Calculations on Ca2Pd3Pt3Al4 (space group Cmmm) with r2SCAN yield a ΔE_f of -1.01 eV per atom.
Calculations on MnFe4PdNi4 (space group P4mm) with SevenNet-0 (machine-learned potential) yield a ΔE_f of 0.02 eV per atom.
Calculations on MgNi4Ga3 (space group R-3m) with SevenNet-l3i5 (machine-learned potential) yield a ΔE_f of -0.37 eV per atom.
Calculations on Pb3CdSeTe3 (space group Cm) with BEEF-vdW (remark: doubtful: it includes the strain energy of another functional's geometry) yield a ΔE_f of -0.41 eV per atom.
With r2SCAN, we obtain for Ag2ZnBr4 (space group P-42m) a ΔE_f of -0.79 eV per atom.
Calculations on Rb3TiCl6 (space group R-3) with r2SCAN+D3(BJ)-ATM (remark: doubtful: it includes the strain energy of another functional's geometry) yield a ΔE_f of -2.19 eV per atom.
With PET-OMat-S (machine-learned potential), we obtain for MgLa3AlS7 (space group P63) a ΔE_f of -1.88 eV per atom.
With LDA, we obtain for AgInSn (space group P2/m) (remark: doubtful: it includes the strain energy of another functional's geometry) a ΔE_f of 0.04 eV per atom.